DFT results

Interstitial Mn in TaN (P-62m) was studied in r2SCAN, where its partial charge on manganese from Bader analysis equals -0.40 e, its Mn magnetic moment equals 0 μ_B, its V_rel equals 16.0 Å³, its minimum Mn-N distance equals 2.09 angstrom and its minimum Mn-Ta distance equals 2.19 angstrom.
Within RPBE on r²SCAN+rVV10 geometries, one gallium atom on an unsupported 1H-MoTe₂ monolayer with a pair of tellurium vacancies stacked directly above one another in the two faces (remark: the same calculation in r2SCAN+rVV10 missed its lab check; at its deepest site the atom has taken the place of one Mo, which it pushed off) is found to have a binding energy at the most stable site, relative to the free atom (positive = bound) of 1.94 eV and an energy of the lowest-energy site referenced to the adatom on the pristine sheet of -1.18 eV.
the reaction CoCp(CO)2* → Co(cyclo[CCHCHCHCH])(CO)2* + H* on Si-terminated CoSi2(111) precovered with 2.0 (Cp) per nm² (simulation cell of 1.49 nm² in the surface plane) was studied in RPBE//rev-vdW-DF2 (remark: the layer rearranges into a higher form than its reference, and a lower one may exist; the search may have missed a lower arrangement of the layer), where its transition-state energy referenced to the vapor-phase reactant equals 1.56 eV and its ΔETS relative to the clean surface (gas-phase reference for both) equals 0.49 eV.
La-site C (C(La)) in A-type La₂O₃ (overall spin moment 1 μB when the defect charge is -2, 2 μB when it is -3, metastable arrangement when it is -3) was studied in HSE06 (remark: it has rearranged away from the named sites; one charge is never the lowest (negative U); the same atoms are lower as another defect; such values missed their lab check), where its relaxation energy in charge state -2, from the equilibrium geometry of charge state -3 equals 1.01 eV, its Huang–Rhys factor S for relaxation in charge state -2 from the geometry of charge state -3 equals 35, its 1D effective phonon energy ħΩ, charge -2, -2/-3 CCD equals 23 meV and its 1D effective phonon energy ħΩ, charge -3, -2/-3 CCD equals 23 meV.
The reaction Na-O + NH3 → Na-NH2 + H-O of one molecule with one Na-O bond in Na₂Si₂O₅ with an amorphous structure (at a representative 2.28 Å Na–O bond, with the attacked Na coordinated by 5 O, and the leaving O by 1 Si and 3 Na at 86°, 99° and 134° to that bond) was studied in transition-state theory on r²SCAN+rVV10 (remark: not checked against measurements; a learned potential made the glass; other bonds change too; the search is unsure in glasses with a metal; includes the molecule's move from another atom, where it may react more easily; no tunnelling or back reaction), where its log₁₀ k (k in s⁻¹, from the reactant complex, 400 °C) equals 1.7 and its log₁₀ k (k in s⁻¹, from the reactant complex, 900 °C) equals 6.7.
HfSSe (Se/Hf/S, bottom to top) atop monolayer ZrS₂, AbC AcB stacking (anion positions in capital letters, lowest plane first, strained to remove the lattice mismatch) was studied in r²SCAN+rVV10 (remark: not checked against measurements), where its valence band maximum at the Γ point with respect to the top-surface vacuum level equals -6.099 eV, its VBM weight on layer 1 from the bottom equals 0.00 %, its VBM weight on layer 2 from the bottom equals 100 %, its conduction band minimum at M relative to the top vacuum level equals -5.169 eV, its layer-projected weight of the conduction band minimum (CBM) on layer 1 from the bottom equals 100 % and its layer-projected weight of the conduction band minimum (CBM) on layer 2 from the bottom equals 0.00 %.
Within r²SCAN+rVV10, the reaction Sb(CH3)3(g) → Sb(CH3)2* + CH3* (dissociative adsorption; Sb(CH3)2 goes to the P atom and CH3 to the In atom) at two top atoms that face each other across a trough (bare In and bare P) on bare InP(110) (periodic cell with a 1.47 nm² cross section) (remark: its k-points omit Γ, so the gap may be too wide) is found to have a position of the slab's highest filled level on the vacuum scale prior to the reaction step of -5.61 eV and a lowest unoccupied orbital energy of the unreacted slab on the vacuum scale of -3.66 eV.
Within ωB97X-D3(BJ), the product complex of the gas-phase protolysis W((CH3)3CN)2(N(CH3)2)2 + HCOOH → W((CH3)3CN)2(N(CH3)2)(HCOO) + HN(CH3)2 (singlet) is found to have a molar entropy at 298 K and 1 bar referenced to the isolated reactants of -198.5 J/(mol K) and a Hirshfeld charge of the first reactant fragment of 0.17 e.
the reaction Mo((CH3)3CN)2(N(CH3)2)2* → Mo((CH3)3CN)2(N(CH3)2)* + N(CH3)2* on Si-terminated Mo5Si3(110) was studied in r²SCAN+rVV10//rev-vdW-DF2 (remark: this method puts whole depositions too far uphill), where its reaction energy at infinite separation of the adsorbed species equals -1.34 eV.
the ligand exchange Rh(acac)(COD) + SiCl₄ → Rh(COD)Cl + SiCl₃OC(CH₃)(CHC(CH₃)(O)) in the gas phase (acac: acetylacetonate, cod: 1,5-cyclooctadiene) was studied in r²SCAN-D4//ωB97X-D3(BJ) (remark: not checked against measurements), where its enthalpy of the singlet transition state for step 2 of 2 relative to the separated reactants at 298 K equals 28.2 kJ/mol.
A C atom (bonded to 3 H and Si; one of 3 alike) of intact adsorbed SiMe3(NMe2) on clean In₀.₅Ga₀.₅As(110) slab (0.69 nm⁻² coverage) was studied in PBEsol ΔSCF on r²SCAN+rVV10 geometries (remark: its lab check passed, but had no case like this; the alloy is an ordered stand-in), where its EB(C 1s) (adsorbate-free surface E_vac = 0, calibrated to one experimental line) equals 289.46 eV.
Within r²SCAN + transition-state theory, interstitial O in amorphous In-Ga-Zn-O with an In:Ga:Zn atomic ratio of 2:1:3 (mean value over the sites) (remark: a learned potential made the glass; not checked against measurements; it may sooner change its charge at most sites; a lower hop is often missed) is found to have a log10 of the O-O bond-switching rate per second to another O pair over the lowest barrier, charge 0, T = 100 °C of -1.0, a log10 of the O-O bond-switching rate per second to another O pair over the lowest barrier, charge 0, T = 250 °C of 3.1 and a log10 of the O-O bond-switching rate per second to another O pair over the lowest barrier, charge 0, T = 400 °C of 5.4.
Within r2SCAN, interstitial Mn in V2N (P-31m) is found to have a partial charge on manganese from Bader analysis of -0.98 e, a Mn magnetic moment of 0 μ_B, a V_rel of 13.3 Å³ and a minimum Mn-V distance of 2.02 angstrom.
Si diffusion along the Σ19 (116)[1-10] symmetric tilt grain boundary in bcc Mo was studied in r2SCAN (remark: this method missed its lab check; may depend on the cell's width), where its migration barrier of the Si_Mo–V_Mo complex in the [331̄] direction equals 3.24 eV and its activation energy for migration of the Si interstitial or interstitialcy along [331̄] equals 3.54 eV.
HCl-induced splitting of WO₂(OH)-OWO₂OH (WO₃ model cluster) at its W–O bond under aqueous conditions (3 extra explicit H2O, [preassociated etchant] = 1 M, via initial coordination of the entering group to the metal) was studied in ωB97M-V/C-PCM//B3LYP-D4 (remark: this method missed its lab check; the change with temperature is unreliable; the metal has fewer neighbors than in many solids, so may react far more easily than its film; the metal may hold too few waters; ωB97M-V's barriers on metals are below measured ones; forms with a further bridge, which can be much lower, were left out), where its decadic logarithm of the Eyring–Polanyi rate per bond in s⁻¹ at 80 °C with the pre-formed etchant complex at 1 mol dm⁻³ equals 5.2.
Within DD-r²SCAN, N on O's site next to a vacancy of O in beta-Ga2O3 (C2/m) (on the O site with 3 Ga neighbours at a mean 1.91 Å and the O site with 4 Ga neighbours at a mean 2.01 Å, net spin 0 μB at charge +1 and 1 μB at charge 0, in a metastable form at charge +1) (remark: one charge is never the lowest (negative U); the host also self-traps holes; such values missed their lab check) is found to have a photon energy of vertical emission on hole capture at charge 0, if radiative of 2.25 eV.